Compound	Symmetry	System	Theory	Result
W-Ag compound WAg	Cmme	(100) surface, 7.9-Å-thick slab	HSE06	density of states within about 0.2 eV of the Fermi level 0.339 states/eV per atom
Nb3Ir4Zn	P4/mmm	(110) surface, 10.1 Å film	HSE12	density of states within about 0.2 eV of the Fermi level 0.588 states/eV per atom
B20 MnSi	P2₁3	-	PBEsol+DMFT	largest lasting moment of a d shell in the paramagnet 0.634 μB; largest instantaneous moment of a d shell 1.946 μB; mass enhancement of the quasiparticles 1.783
YSi2	-	(10-11) film, about 8 Å thick, with Sn for the outermost Si	rev-vdW-DF2	density of states within about 0.2 eV of the Fermi level 0.467 states/eV per atom
Ti2VSi3	Amm2	neutral Si-on-Ti antisite (site 1 of 2), 36-atom cell, from the pure elements	r2SCAN+D3(BJ)-ATM	formation energy 0.9 eV
Hf₇C₂N₅	I4/mmm	Mo substitutional on Hf (Mo(Hf)) (site 3 of 4), doped with 7.14% molybdenum	PBEsol	density of states within about 0.4 eV of the Fermi level 0.287 states/eV per atom
Y-Ag-Al compound YAg₄Al₈	C2/m	neutral Al monovacancy (V(Al)) (12-fold site), 26-atom simulation cell, with respect to the elemental phases	r2SCAN	formation energy 0.1 eV
Mo₂ReS₅Te	Cm	isolated sheet, 2-layer stack	HSE06+D3(BJ)	calculated band gap 0.0 eV